{"formula": "La1 P2 Sc1", "case": "slab model of the (11-20) surface, slab thickness of about 12 Å, indexed in the ordered cell, La atoms nearest the surface replaced with Y", "xc": "r²SCAN", "WF [eV]": 3.99}
{"formula": "MgInGaTe4", "sg": "I-4", "case": "neutral Ga-on-In antisite, 35-atom cell, from the pure elements", "xc": "r²SCAN+SOC", "remark": "doubtful: it includes the strain energy of another functional's geometry", "defect formation enthalpy ΔH_f [eV]": 0.18}
{"formula": "Ti2Ga", "sg": "Cmcm", "case": "Hf substituting for Ti (next to 4 Ga and 8 Ti), 1 in 24", "xc": "HSEsol", "density of electronic states g(E) within roughly 0.4 eV on either side of the Fermi level [states/eV per atom]": 0.606}
{"formula": "orthorhombic Hf6 Mn1 Zn5", "sg": "Immm, orthorhombic", "xc": "r²SCAN", "density of electronic states g(E) within roughly 0.4 eV on either side of the Fermi level [states/eV per atom]": 0.424}
{"formula": "tetragonal Cu1 Hf3", "sg": "P4/mmm, tetragonal", "case": "zinc at the copper position, 1 out of 8", "xc": "HSE06", "density of electronic states g(E) within roughly 0.4 eV on either side of the Fermi level [states/eV per atom]": 0.693}
{"formula": "monoclinic Al3 Ga1 In4 P8", "sg": "Cm, monoclinic", "case": "neutral indium-site vacancy (site 3 of 3), 32-site supercell, all Δμ = 0 relative to the elemental phases", "xc": "r²SCAN", "defect formation enthalpy ΔH_f [eV]": 3.79}
{"formula": "delafossite CuAlO2", "sg": "R-3m", "case": "Co substituting for Al, 1 in 16", "xc": "r²SCAN", "lattice parameter a [Å]": 2.844, "c-axis length [Å]": 16.94, "mean dopant-site bond length (CN = 6) [Å]": 1.922, "ΔV_atom/V_atom [%]": -0.103}
{"formula": "tetragonal Ag1 Mg4 Sc3", "sg": "P4/mmm, tetragonal", "case": "titanium at the scandium position (14-fold site), 1 out of 12", "xc": "SevenNet-0 (machine-learned potential)", "substitution energy [eV]": 0.64}
{"formula": "rhombohedral Ag1 Ba1 Zn2", "sg": "R3m, rhombohedral", "xc": "HSE06", "remark": "doubtful: it includes the strain energy of another functional's geometry", "heat of formation [eV atom⁻¹]": -0.19}
{"formula": "tetragonal Ag3 Cu2", "sg": "I4/mmm, tetragonal", "case": "lithium at the copper position, 1 out of 10", "xc": "HSE06", "remark": "doubtful: it includes the strain energy of another functional's geometry", "substitution energy [eV]": -0.40}
{"formula": "tetragonal Ca2 Mg1 Sr2", "sg": "I4/mmm, tetragonal", "case": "(110) slab, 14.7-Å-thick slab", "xc": "optB88-vdW", "density of electronic states g(E) within roughly 0.2 eV on either side of the Fermi level [states/eV per atom]": 1.049}
{"formula": "tetragonal Ca1 In1 La2", "sg": "P4/mmm, tetragonal", "case": "neutral lanthanum antisite on the indium site, 32-site supercell, all Δμ = 0 relative to the elemental phases", "xc": "PET-OMAD-S (machine-learned potential)", "defect formation enthalpy ΔH_f [eV]": 1.78}
{"formula": "monoclinic V9 W1", "sg": "P21/m, monoclinic", "xc": "HSE03", "density of electronic states g(E) within roughly 0.4 eV on either side of the Fermi level [states/eV per atom]": 1.266}
{"formula": "tetragonal Mn1 Pd9 Ti2", "sg": "P4/mmm, tetragonal", "case": "magnesium at the manganese position, 1 out of 4", "xc": "PBEsol", "substitution energy [eV]": -1.19}
{"formula": "trigonal Ga1 In3 P2 Sb2", "sg": "P3m1, trigonal", "xc": "PBEsol", "single-crystal elastic constant C33 [GPa]": 110.4, "single-crystal elastic constant C44 [GPa]": 22.12, "ν (Hill average)": 0.294, "empirical-model Hv [GPa]": 3.928}
{"formula": "monoclinic silver metaborate (AgBO2)", "sg": "C2/c, monoclinic", "xc": "PBEsol", "bulk modulus B [GPa]": 82}
{"formula": "La3AgSnS7", "sg": "P63", "case": "As substituting for S (site 3 of 3), 1 in 28", "xc": "r²SCAN", "substitution energy [eV]": 2.72}
{"formula": "tetragonal Ni6 Se2 Sn1", "sg": "I4mm, tetragonal", "case": "(100) slab, 7.3-Å-thick slab", "xc": "PBEsol", "calculated band gap E_g [eV]": 0.00}
{"formula": "tetragonal Cl1 O3 Sc1 Sr2", "sg": "P4/nmm, tetragonal", "case": "neutral chlorine-site vacancy, periodic cell with 28 atoms", "xc": "PBEsol+U", "calculated largest gap near E_F [eV]": 2.408, "calculated energy separation between the highest filled and lowest empty states [eV]": 0.000}
{"formula": "tetragonal Fe2 Nb1 V1", "sg": "P4/mmm, tetragonal", "case": "(110) slab, 7.9-Å-thick slab", "xc": "LDA", "remark": "doubtful", "density of electronic states g(E) within roughly 0.2 eV on either side of the Fermi level [states/eV per atom]": 1.207, "spin polarisation near the Fermi level [%]": -25.19, "largest atomic spin magnetic moment [μB]": 0.922}
{"formula": "hexagonal Ni2 P1 Te2", "sg": "P63/mmc, hexagonal", "case": "two-dimensional crystal, 2 monolayers", "xc": "r²SCAN+D3(BJ)", "WF [eV]": 4.45}
{"formula": "tetragonal Hf4 Se3 Ta4 Te1", "sg": "I4mm, tetragonal", "xc": "HSE06+D3(BJ)", "V/N [Å^3/atom]": 19.3}
{"formula": "monoclinic Ga2 Hf1 Ni4 Sb2 Zr3", "sg": "C2, monoclinic", "xc": "HSE06", "ΔH_mix relative to Zr2Ni2GaSb (I-42d) and Hf2Ni2GaSb (I-42d) [meV atom⁻¹]": 0.337}
{"formula": "BeZnSi2As4", "sg": "C2", "xc": "r²SCANh", "calculated band gap E_g [eV]": 1.80}